With LAK, we obtain for AgNiAu2Sn2 [Cmcm, No. 63] (remark: doubtful: it includes the strain energy of another functional's geometry) a ΔHf of 0.07 eV atom⁻¹.
With PET-OMat-S+D3(BJ) (machine-learned potential), we obtain for a freestanding sheet of ordered InTe0.5Se0.5 [Cm, No. 8] (1L) a ΔHf of -0.31 eV atom⁻¹.
Calculations on PdCo2 [P-3m1] with GGA-PBE yield a ΔHf of 0.08 eV atom⁻¹.
With DFT-LDA, we obtain for hexagonal CoNiP [P-62m, No. 189] (remark: doubtful: it includes the strain energy of another functional's geometry) a ΔHf of -0.60 eV atom⁻¹.
With GGA-PBEsol, we obtain for ScInAl2N4 [P3m1] a ΔHf of -1.07 eV atom⁻¹.
Calculations on WFeCo2P2 [Pmn21, No. 31] with GGA-PBEsol yield a ΔHf of -0.57 eV atom⁻¹.
Calculations on Pb5S3Te2 [R-3m] with MACE-MPA-0 (machine-learned potential) yield a ΔHf of -0.48 eV atom⁻¹.
Calculations on Sn3Ge2SiN8 [Pm, No. 6] with PW91 (remark: doubtful: it includes the strain energy of another functional's geometry) yield a ΔHf of 0.01 eV atom⁻¹.
Calculations on CdZnAs2S6 [C2, No. 5] with PET-OMat-S+D3(BJ) (machine-learned potential) yield a ΔHf of -0.30 eV atom⁻¹.
Calculations on ordered Ge0.5Si0.5O2 [C2221, No. 20] with MACE-MPA-0 (machine-learned potential) yield a ΔHf of -2.39 eV atom⁻¹.
With GGA-PBE, we obtain for E-phase TiNiSi a ΔHf of -0.85 eV atom⁻¹.
With rSCAN, we obtain for ordered In0.5Al0.5Te [P-6m2, No. 187] (remark: doubtful: it includes the strain energy of another functional's geometry) a ΔHf of -0.46 eV atom⁻¹.
Calculations on Ti3VO8 [C2/m, No. 12] with GGA-PBEsol yield a ΔHf of -2.94 eV atom⁻¹.
Calculations on lithium fluoride (LiF) [Fm-3m, No. 225] with rSCAN yield a ΔHf of -3.15 eV atom⁻¹. In experiments on it, the formation enthalpy is -616 kJ/mol, or -3.192 eV/atom (298 K).
Calculations on ordered Ge1.5Si1.5N4 [Cc, No. 9] with GGA-PBE yield a ΔHf of -0.52 eV atom⁻¹.
With GGA-PBE, we obtain for Pd3Pt3SiGe2 [Pm] (remark: doubtful: it includes the strain energy of another functional's geometry) a ΔHf of -0.52 eV atom⁻¹.